Simulation summary

When gallium nitride (GaN) (directionally averaged) is calculated with r2SCAN + Boltzmann transport (3- and 4-phonon and isotope scattering) (remark: only informally compared with measurements), the lattice thermal conductivity at 300 K with a boundary scattering length of 20 nm is 21.3 W/(m·K), the lattice thermal conductivity at 300 K with a boundary scattering length of 100 nm is 61.5 W/(m·K) and the lattice thermal conductivity at 300 K with a boundary scattering length of 1000 nm is 148 W/(m·K).
When a Feᵢ center in C (Fd-3m, cubic) (neutral charge state, spin moment 2 μB, defect density 1×10²⁰ cm⁻³) is calculated with r2SCAN + T-matrix and Boltzmann transport (remark: this method missed its lab check; leaves out scattering by the defect's spin or reorientation), the LTC at 300 K with the defect modelled as massless and altering only the interatomic force constants is 548 W/(m·K).
When a Hᵢ center in alpha-Ga₂O₃ (R-3c, rhombohedral) (q = +1, defect density 1×10²⁰ cm⁻³, without phonon-carrier scattering, orientational average) is calculated with HSE06 (partly with r2SCAN force constants) + T-matrix and Boltzmann transport (remark: the same calculation in r2SCAN missed its lab check on dopants that give free carriers; the defect's scattering is probably a little low), the LTC at 300 K with the defect modelled as massless and altering only the interatomic force constants is 13.9 W/(m·K).
When a Siᵢ center in aluminum arsenide (AlAs) (q = +2, no scattering by free electrons or holes) is calculated with PBEsol (partly with r2SCAN force constants) + T-matrix and Boltzmann transport (remark: the same calculation in r2SCAN missed its lab check on dopants that give free carriers; the defect's scattering is probably a little low), the lattice thermal conductivity κL (300 K, 1e17 defects/cm³) is 70.3 W/(m·K), the phononic thermal conductivity at 300 K with 1 × 10¹⁸ defects per cubic centimeter is 68.1 W/(m·K), the κ_lat(300 K) at a defect concentration of 1×10¹⁹ cm⁻³ is 55.2 W/(m·K), the kph (300 K, defect conc. 1e20 cm⁻³) is 27.4 W/(m·K) and the lattice thermal conductivity κL (300 K, 1e21 defects/cm³) is 10.5 W/(m·K).